- PbAl2O4 (lead aluminate) (Ama2), (100) slab, top layer AlO, then O, from the bulk band edges: HSE06 hybrid DFT electron affinity χ 2.51 eV
- (010) Sr6Bi2AsP surface (P21/c), top layer 2 Sr, then Bi, from the bulk band edges: r2SCAN+rVV10 electron affinity χ 1.54 eV
- (010) NdNiB5O10 surface (P21/c), top layer a half-occupied layer of O, then 2 B (out of NiB2O2), O, BO (out of BO2), O (out of BO2), NiO2 (out of NiB2O2), O, a half-occupied layer of O, NdB2, O, O, O, O, NdB2, 2 O, O, NiB2O2, O, BO2 and BO2, from the bulk band edges: HSE06 hybrid DFT (remark: 4f levels left out) electron affinity χ 2.86 eV
- Sn7GeO16 (Immm), (100) surface, ending in 4 O over Sn7GeO8, from the bulk band edges: r2SCAN meta-GGA electron affinity χ 6.41 eV
- (010) V4OF11 surface (P1), top layer 2 F, then V2F2, from the bulk band edges: r2SCAN+U electron affinity χ 6.03 eV
- (11-2) Sr2Ca(BO3)2 surface (C2/m), top layer O, then SrO, from the bulk band edges: HSE06 hybrid DFT electron affinity χ 0.01 eV
- (0001) RbLuS2 surface (R-3m), top layer a half-occupied layer of Rb, then S, from the bulk band edges: r2SCAN+rVV10 (remark: The ionisation energy lies outside the usual range, so it may be wrong) electron affinity χ -1.02 eV
- (010) RbHgSbSe3 surface (P21/c), top layer Rb (out of RbSe), then a half-occupied layer of Hg, Se (out of RbSe) and 2 Se, from the bulk band edges: r2SCAN+rVV10 electron affinity χ 2.56 eV
- (001) BaCF surface (C2/m), top layer F, then Ba, from the bulk band edges: r2SCAN meta-GGA electron affinity χ 1.20 eV
- (101) zircon erbium vanadate surface, top layer Er, then 2 O, from the bulk band edges: r2SCAN meta-GGA (remark: 4f levels left out) electron affinity χ 2.85 eV
- LaSe2 (lanthanum diselenide) (P21/c), (10-1) slab, top layer La, then Se, from the bulk band edges: HSE06 hybrid DFT electron affinity χ 3.84 eV
- InAlO3 (P63/mmc), (10-11) surface, ending in half a plane of In over 2 O, from the bulk band edges: r2SCAN meta-GGA electron affinity χ 2.78 eV
- (001) Sr2CuFeO3S surface (P4/nmm), top layer a half-occupied layer of Cu, then S, from the bulk band edges: HSE06 hybrid DFT electron affinity χ 3.13 eV
- CuC2S2O6F6 (cupric triflate) (P-1), (111) slab, top layer CS, then OF, from the bulk band edges: HSE06 hybrid DFT electron affinity χ 4.32 eV
- (100) Y2P4O13 surface (C2221), top layer a half-occupied layer of O, then 2 O, from the bulk band edges: r2SCAN meta-GGA electron affinity χ 2.38 eV
- (10-11) CaMg2As2 surface (P-3m1), top layer Mg, then As, from the bulk band edges: r2SCAN meta-GGA electron affinity χ 2.21 eV